Calculated properties

| Compound | Symmetry | Theory | Theoretical (BH)_max [kJ/m³] | Spin magnetisation [T] |
|---|---|---|---|---|
| yttrium iron indium germanide Y4Fe2InGe4 | C2/m, no. 12 | r2SCAN+SOC | 13 | 0.26 |